DFT results

amorphous In-Ga mixed oxide with a molar In-to-Ga ratio of 3:1 (sample 6, generated by quenching, no defect introduced) was studied in LAK ΔSCF on r2SCAN geometries (remark: such values missed their lab check; a learned potential made the glass), where its change in the mean O 1s − In 3d binding energy difference relative to crystalline In$_2$O$_3$ equals -0.03 eV and its shift in mean XPS binding energy difference (O 1s − Ga 2p), referenced to crystalline β-phase Ga$_2$O$_3$ equals -0.46 eV.

amorphous In-Ga-Zn oxide (In:Ga:Zn = 5:1:3) (defect-free, quenched sample 6) was studied in LAK ΔSCF on r2SCAN geometries (remark: such values missed their lab check; a learned potential made the glass), where its change in the mean O 1s − In 3d binding energy difference relative to crystalline In$_2$O$_3$ equals -0.04 eV, its shift in mean XPS binding energy difference (O 1s − Ga 2p), referenced to crystalline β-phase Ga$_2$O$_3$ equals -0.37 eV and its change in the mean O 1s − Zn 2p binding energy difference relative to crystalline ZnO equals -0.40 eV.

non-crystalline In–Ga–Zn oxide with [In]:[Ga]:[Zn] = 1:3:2 (pristine) was studied in HSE06 ΔSCF on r2SCAN geometries (remark: such values missed their lab check; a learned potential made the glass), where its change in the average core-level binding-energy difference O 1s minus In 3d from crystalline In$_2$O$_3$, maximum among 8 quenched samples equals 0.41 eV, its spread (1 SD) of the change in the mean O 1s − In 3d core-level binding energy separation among 8 quenched structures equals 0.12 eV, its Δ(mean ΔBE O 1s − Zn 2p) vs crystalline ZnO, mean of 8 quenched samples equals -0.21 eV, its change in the mean O 1s − Zn 2p binding-energy difference relative to crystalline ZnO, lowest of 8 quenched samples equals -0.31 eV, its change in the average core-level binding-energy difference O 1s minus Zn 2p from crystalline ZnO, maximum among 8 quenched samples equals -0.09 eV and its spread (1 SD) of the change in the mean O 1s − Zn 2p core-level binding energy separation among 8 quenched structures equals 0.07 eV.

Within LAK ΔSCF on r2SCAN geometries, non-crystalline In–Ga–Zn oxide with [In]:[Ga]:[Zn] = 3:2:1 (sample 5, generated by quenching, no defect introduced) (remark: such values missed their lab check; a learned potential made the glass) is found to have a change in the mean O 1s − In 3d binding energy difference relative to crystalline In$_2$O$_3$ of 0.10 eV, a shift in mean XPS binding energy difference (O 1s − Ga 2p), referenced to crystalline β-phase Ga$_2$O$_3$ of -0.32 eV and a change in the mean O 1s − Zn 2p binding energy difference relative to crystalline ZnO of -0.36 eV.

amorphous In-Zn oxide (In:Zn = 5:1) (defect-free, quenched sample 5) was studied in HSE06 ΔSCF on r2SCAN geometries (remark: such values missed their lab check; a learned potential made the glass), where its change in the mean O 1s − In 3d binding energy difference relative to crystalline In$_2$O$_3$ equals -0.13 eV and its change in the mean O 1s − Zn 2p binding energy difference relative to crystalline ZnO equals -0.49 eV.